First-principles data

Q: What does rev-vdW-DF2 give for the band of the symmetric C-H stretch of CH3 bonded to N (6 modes per cell) at the reacting site after the step O-H* + Mo(NMe2)4 → O-Mo(NMe2)3* + HNMe2 on hydroxylated α-cristobalite SiO₂(101) (single silanols, 4.9 OH/nm²) (1.6 nm² cell) (remark: the product may have lower forms)?
A: The bond length averaged over the stretching bonds is 1.108 Å.

Q: What does HSE06-D3(BJ) give for the band of the antisymmetric Al-O stretch of O bonded to three Al and Mo (the higher in wavenumber of 2 such; one mode per cell) at the reacting site after the step MoF6 → MoF5* + F* on bare α-Al2O3(0001) (1.4 nm² cell) (remark: the product may have lower forms)?
A: The bond length averaged over the stretching bonds is 1.839 Å.

Task: estimate the rev-vdW-DF2 result for the band of the antisymmetric Hf-O stretch of O bonded to three Hf and Ru (one mode per cell) at the reacting site after the step O-H* + Ru(EtCp)(dmpd) → O-Ru(EtCp)* + Hdmpd (dmpd = 2,4-dimethylpentadienyl) on hydroxylated (1̄11)-oriented monoclinic HfO₂ surface with 2.3 × 10¹⁴ terminal and 2.3 × 10¹⁴ bridging OH per cm² (1.3 nm² cell) (remark: the product may have lower forms).
Answer: bond length averaged over the stretching bonds 2.134 Å

Task: estimate the PBEsol result for the band of the symmetric Al-C stretch of CH3 bonded to Al (mixed with the rock of CH3 bonded to Al; one mode per cell) at the reacting site after the step O-H* + AlMe3 → O-AlMe2* + CH4 on OH-terminated amorphous InGaZnO₄ (6.9 OH nm⁻²) (1.2 nm² cell) (remark: one small patch, and a learned potential made the glass; the product may have lower forms).
Answer: bond length averaged over the stretching bonds 1.971 Å